Within HSE06+SOC, holes in InMg₂SbN₄ (space group #31) is found to have a Seebeck coefficient S at T = 600 K and doping concentration 1e+18 cm⁻³ of 712 uV/K, a Seebeck coefficient S at T = 600 K and doping concentration 1e+19 cm⁻³ of 515 uV/K, a Seebeck coefficient S at T = 600 K and doping concentration 1e+20 cm⁻³ of 324 uV/K and a Seebeck coefficient S at T = 600 K and doping concentration 1e+21 cm⁻³ of 164 uV/K.

Ir₃NiSr₂Si₄ (space group #115) was studied in DFT (r2SCAN), where its B_0 equals 134 GPa.